DFT results

According to DFT-r2SCAN, the (11-20) surface of Al5PAsSb3 (space group R3m) (8.4 Å film) has an electron affinity of 4.1 eV. According to rVV10, an atomically thin sheet of Ga6SeTe5 (space group Cm, no. 8) (1 layer) (remark: doubtful) has an electron affinity of 4.0 eV. At the DFT-r2SCAN level, an atomically thin sheet of ClSV (space group C2/m, no. 12) (2 layers) shows an electron affinity of 5.1 eV. According to DFT-r2SCAN, a (100) slab of Ag2Br2Cl3Cs3 (space group I4/mmm, no. 139) (10.2 Å film) has an electron affinity of 2.5 eV.